orthorhombic intermetallic RhCoNi₃ in Imm2 | PBEsol | density of states N(E) averaged over approximately E_F ± 0.4 eV: 1.350 states/eV per atom | spin polarization near E_F: -43.48 % | max. atomic spin moment m_s: 1.780 μB | enthalpy of mixing ΔH_mix from the Immm end members RhCo₄ and RhNi₄: -6.653 meV atom⁻¹
orthorhombic ordered Ta₀.₅Nb₁.₅CN in Pmm2, O substituting for N (next to 6 Nb), dopant: O, 12.5% | r2SCAN | unit-cell parameter a: 2.870 Å | unit-cell edge length b: 6.013 Å | unit cell dimension c: 5.182 Å | average distance from the impurity site to the 6 nearest atoms: 2.280 Å | relative change in volume per atom: 0.044 %
orthorhombic PbGePBr in Pmn2₁, nanosheet, 1-layer | LDA | valence band maximum below the vacuum level: 5.5 eV
AlPb5S2Se2Te2 in Cm, close pair | PBEsol (remark: doubtful) | defect pairing energy (negative when pairing is favourable): 0.043 eV
trigonal Gd₂O₂Se (gadolinium oxyselenide) in P-3m1, (11-20) face, thickness t = 5.8 Å | PBEsol | net spin moment: 2.8 μ_B/atom
Ta2NbW3C5 in P1 | PET-OMAD-S (machine-learned potential) | B_0: 319 GPa
rhombohedral ordered In₀.₂Ga₀.₄Al₀.₄Sb(11-20) surface in R3m, thickness t = 8.9 Å | PBE+D4 | valence band maximum below the vacuum level: 4.7 eV
W2S3Se in P3m1, V substituting for W (site 2 of 4), 25% V | LAK | net magnetic moment of the simulation cell (spin only): 0.935 μB | max. atomic spin moment m_s: 0.982 μB
monoclinic ordered BiSbS₁.₅Te₁.₅ in Cm, nanosheet, 2L | SCAN | electron affinity: 4.8 eV
tetragonal SiO₂ (silica) in I-4, (1 1 0) face, thickness t = 18.8 Å | HSE06@PBE | calculated bandgap energy: 5.6 eV; vs experiment: bulk SiO2 (quartz, P3121): band gap 9.0 eV (approximate)
InGaSeTe in P3m1 | LDA | softest optical mode frequency at q = 0 (negative if unstable): 18.48 cm-1
hexagonal Ti₃Sn(0001) surface, thickness t = 9.5 Å | PET-OMat-S (machine-learned potential) | surface energy per unit area: 1.4 J/m^2
cubic copper diselenide(0 0 1) surface, thickness t = 9.1 Å | MACE-MPA-0 (machine-learned potential) | surface energy per unit area: 0.1 J/m^2
monoclinic ZnSiS₃(0 1 0) surface in Cc, thickness t = 5.6 Å | HSE06@PBE | calculated direct gap E_g,dir: 2.798 eV
orthorhombic hafnium platinum silicide (HfPtSi) in Pnma, (0 0 1) face, thickness t = 18.7 Å | optB86b-vdW (remark: doubtful: it includes the strain energy of another functional's geometry) | surface energy per unit area: 2.6 J/m^2
cubic magnesium iridium silicide (MgIr₂Si) in Fm-3m, neutral Si on the Ir site, 32-atom cell, chemical potentials of the pure elements | revTPSS (remark: doubtful: it includes the strain energy of another functional's geometry) | formation energy: 2.4 eV